Crystal  System  Method  Remark  Result
amorphous ternary oxide containing indium and zinc in a mole ratio of 1 to 1  In atom (bonded to 4 O; to 5 O without the defect; 2.71 Å from the defect) at an O vacancy (charge +2; the missing O was bonded to 4 In; nearest metals In at 1.8 Å, In at 2.3 Å, In at 2.7 Å, In at 2.7 Å and In at 3.4 Å)  HSE06 on r2SCAN geometries  such values missed their lab check, which had only other elements; a learned potential made the glass; the structure isn't a minimum in HSE06; includes a lasting rearrangement of the glass  quadrupole coupling C_Q of ¹¹⁵In -164 MHz
gaseous CoCl2(AsH3)  name: (arsine)dichlorocobalt  B2GP-PLYP-D3(BJ)//ωB97X-D3(BJ)  not checked against measurements  vertical ionization energy 9.48 eV; vertical electron affinity 2.23 eV; adiabatic electron affinity 2.41 eV; anion vertical detachment energy 2.63 eV
the gas-phase dissociation GeMe3(NC4H8) → GeMe3 + NC4H8  ligand: pyrrolidino  PBE0-D3(BJ)//ωB97X-D3(BJ)  not checked against measurements  bond dissociation energy at 0 K 3.05 eV
clean Mo(110)  tricarbonyl(cycloheptatriene)molybdenum adsorbed on a full inhibitor layer of ethanol (bound by EtOH → C2H5O* + ½ H2; 5.9 per nm²), 1.54 nm² supercell, gas pressure 10 Pa  transition-state theory on rev-vdW-DF2//r2SCAN+rVV10  not checked against measurements; it binds more strongly between the inhibitors; with estimated vibrations  log10 of the equilibrium fractional coverage by the intact molecule, ignoring reactions (250 °C) -9.9